Simulation summary

Calculations on the etch step (*O)3SiF + Cl2(g) → (*O)2SiClF + *OCl (Cl2 breaking the Si-O back bond) on a-SiO<sub>2</sub> surface with OH coverage of 4.1 nm⁻² (cleavage of the 1.63 Å bond of the Si initially coordinated by F at 1.58 Å and O at 1.60, 1.61 and 1.63 Å, cell area 1.45 nm²) with rev-vdW-DF2//r²SCAN+rVV10 (remark: r2SCAN+rVV10 missed its lab check on barriers; a lower path may exist; one patch of a glass that a learned potential made; one site of one small amorphous model; the reference surface relaxed to a lower form; the surface is metastable, as it has a lower form) yield an E(TS) − E(adsorbed reactants) of 2.99 eV, a ΔE<sub>TS</sub> vs. isolated reactants of 2.58 eV, a reverse barrier of 2.00 eV and an effective barrier (largest energy rise from an earlier to a later state along the pathway) of 2.99 eV.
Calculations on the etch step (*Si)Si(OH)3 + HF(g) → *SiH + SiF(OH)3(g) (HF breaking the last Si-Si back bond) on (111) surface of silicon with every outermost atom terminated by a single hydrogen atom (in-plane cell area of 1.15 nm²) with HSE06-D3(BJ)//r²SCAN+rVV10 with a CCSD(T) cluster correction (remark: r2SCAN+rVV10 missed its lab check on barriers) yield an E(TS) − E(adsorbed reactants) of 1.88 eV, a ΔE<sub>TS</sub> vs. isolated reactants of 1.41 eV and a backward activation energy E<sub>a</sub>,b (adsorbed products as reference) of 2.95 eV.